First-principles data

Calculations on Cl diffusion along the coherent interface of Ir(111) with Ru(0001) (matched at 1:1 surface cells, rotated by 0°, Ru strained by 0.5% and 0.5%) with GGA-PBEsol (remark: the same calculation in r2SCAN missed its lab check; an idealized interface) yield a Cl_Ir–V_Ir pair migration barrier along [-101] of 3.21 eV and a Cl_Ir–V_Ir pair migration barrier along [1-21] of 3.21 eV.